compound & system & functional & remark & initial-state O 1s binding-energy shift (relative to its element's mean in the defect-free film) [eV] & initial-state O 1s binding-energy shift (relative to the same atom without the defect) [eV] \\
\hline
amorphous InGaZnO4 with a low mass density of 5.53 g cm⁻³ & O atom (bonded to 1 In, 1 Ga and 1 Zn; 2.38 Å from the defect) at interstitial H (charge +1; as a hydroxyl; nearest metals Ga at 2.3 Å, Zn at 2.6 Å, Zn at 2.9 Å, Zn at 3.6 Å and Zn at 3.6 Å) & r2SCAN meta-GGA & not checked against measurements; a learned potential made the glass; includes a lasting rearrangement of the glass; without the cell's charged background, about 0.2 eV higher per unit of positive charge; with the core hole its sign may differ & -0.03 & 0.23 \\